Simulation summary

| compound | space group | system | method | remark | result | measured |
|---|---|---|---|---|---|---|
| Ge₂SSe | R-3m, #166 | - | PET-MAD-S 1.6 (machine-learned potential) | without LO-TO splitting | highest Γ-point phonon frequency 185 cm⁻¹ | - |
| AlZr₄N₃ | P6₃/mmc, #194 | - | PET-MAD-S 1.6 (machine-learned potential) | without LO-TO splitting | highest Γ-point phonon frequency 508 cm⁻¹ | - |
| In₅PAs₂Sb₂ | R3m, #160 | - | GGA-PBEsol | - | ρ 5.504 g cm⁻³; mean nearest-neighbour (NN) spacing 2.649 Å; a-axis lattice constant 4.396 Å; unit-cell parameter c 53.99 Å; average nearest-neighbor distance at the 4-coordinate In site 2.697 Å | - |
| Cr₂HfCN₂ | P-3m1, #164 | under an applied pressure of 2 GPa | GGA-PBEsol | doubtful | ρ 8.175 g cm⁻³; mean nearest-neighbour (NN) spacing 1.934 Å; average nearest-neighbor distance at the 4-coordinate Cr site 1.941 Å | - |
| LaPTe₃ | P2₁/m, #11 | in the unit cell of LaAsTe₃ | GGA-PBE | - | mean nearest-neighbour (NN) spacing 2.676 Å; average nearest-neighbor distance at the 3-coordinate P site 2.541 Å | - |
| wurtzite MgTe | P6₃mc, #186 | - | r2SCAN+rVV10 | - | conduction-band effective mass 0.19 m_e | - |
| MoHf₃C₂N₂ | P4mm, #99 | - | SCAN | - | mean density of states in a window of roughly ±0.2 eV centred on EF 0.393 states/eV per atom | - |
| NiPt₂Fe | P4/mmm, #123 | - | GGA-PBE | - | net magnetization 1.07 μB/atom | - |
| InPd₄Ge | P-6m2, #187 | - | GGA-PBE | - | mean density of states in a window of roughly ±0.2 eV centred on EF 0.456 states/eV per atom | - |
| VTaC₂ | P4/mmm, #123 | - | GGA-PBE | - | formation energy per atom -0.51 eV per atom | - |
| Ga-II | I-43d, #220 | biaxially strained by +0.5% in the (111) plane | r²SCAN | - | a-axis lattice constant 5.980 Å; ρ 6.497 g cm⁻³; mean nearest-neighbour (NN) spacing 2.776 Å; (111) out-of-plane strain -0.927 % | unstrained Ga (orthorhombic, Cmce): density = 5.904 g/cm³ (302.8 K, solid) |
| HfTa2NbC4 | Cmmm | -1.5% uniaxial strain along [100] | GGA-PBE | - | longest Hf–neighbour distance in the first coordination sphere 2.280 Å; avg. transverse strain εT 0.361 % | - |
| rock-salt MgSe | Fm-3m | +2.4% biaxial strain in the (111) plane, other dimensions held | GW (G₀W₀@PBE) | - | calculated band-gap energy 2.71 eV | unstrained MgSe (zincblende, F-43m): band gap = 4.0 eV |
| Sn4O5 | I4/m | - | LDA | - | mean density of states in a window of roughly ±0.2 eV centred on EF 0.391 states/eV per atom | - |
| YLaNa₂O₄ | C2/m, #12 | [100] axis strained uniaxially by -1% | GGA-PBEsol | - | orientationally averaged effective hole mass (harmonic average) 1.429 m_e; strain energy 0.414 meV atom⁻¹; uniaxial stress (tension positive) -0.901 GPa | - |
| Al₄ZnCdO₈ | F-43m, #216 | [110] axis strained uniaxially by +4.5% | GGA-PBE | - | ρ 4.663 g cm⁻³; mean nearest-neighbour (NN) spacing 1.942 Å; minimum distance from O to its nearest neighbors 1.908 Å; longest O–neighbour distance in the first coordination sphere 2.114 Å; avg. transverse strain εT -1.339 % | - |